First-principles data

At the HSE06 + spin-orbit coupling level, electrons in AlGeTe (R-3m) shows a thermopower at 300 K for a doping level of 1e+18 cm⁻³ of -274 μV/K, a thermopower at 300 K for a doping level of 1e+19 cm⁻³ of -158 μV/K, a thermopower at 300 K for a doping level of 1e+20 cm⁻³ of -100 μV/K and a thermopower at 300 K for a doping level of 1e+21 cm⁻³ of -36 μV/K.

At the r²SCAN+U level, YCrB2O6 (R-3) shows a largest phonon frequency in the Brillouin zone of 1366 1/cm, a highest LO phonon frequency at Γ of 1366 1/cm, a mean phonon frequency of 539 1/cm, a first-moment Debye temperature of 1035 K, a maximum phonon gap of 268 1/cm and a vibrational energy at 0 K of 100.3 meV per atom.

According to HSE06 + spin-orbit coupling, electrons in Ca2AlTaO6 (P21/c) has a thermopower at 900 K for a doping level of 1e+18 cm⁻³ of -764 μV/K, a thermopower at 900 K for a doping level of 1e+19 cm⁻³ of -565 μV/K, a thermopower at 900 K for a doping level of 1e+20 cm⁻³ of -369 μV/K and a thermopower at 900 K for a doping level of 1e+21 cm⁻³ of -185 μV/K.

According to r²SCAN, WZnO4 (P2/c) (temp. 600 K) has a median speed of the phonons responsible for heat conduction along the hardest heat-flow direction of 1.7 km s⁻¹ and a median lifetime of heat-carrying phonons along the direction of lowest thermal conductivity of 2.3 ps.

At the HSE06 + spin-orbit coupling level, electrons in ZnCaSrSbAs (Cmc2_1) shows a thermopower at 900 K for a doping level of 1e+18 cm⁻³ of -503 μV/K, a thermopower at 900 K for a doping level of 1e+19 cm⁻³ of -339 μV/K and a thermopower at 900 K for a doping level of 1e+20 cm⁻³ of -161 μV/K.

At the r²SCAN and r²SCAN+rVV10 level, rhombohedral perovskite CsGeBr3 (remark: signs depend on the cell's orientation) shows an ionic Pockels tensor component r51^ion of -29.4 pm/V, an ionic Pockels tensor component r33^ion of -16.8 pm/V, an ionic Pockels tensor component r22^ion of 18.4 pm/V and an ionic Pockels tensor component r13^ion of -13.9 pm/V.

At the r²SCAN level, Ga2Bi2BaO7 (C2) (remark: signs depend on the cell's orientation) shows a piezoelectric stress constant (e34) of 0.16 C m⁻² and a piezoelectric stress constant (e36) of 0.09 C m⁻².

According to HSE06 + spin-orbit coupling, holes in α-NaOH (Cmcm) has a peak relaxation-time-normalized power factor at 300 K of 29 ×10¹⁰ W/(m K² s), a peak relaxation-time-normalized power factor at 600 K of 58 ×10¹⁰ W/(m K² s) and a peak relaxation-time-normalized power factor at 900 K of 75 ×10¹⁰ W/(m K² s).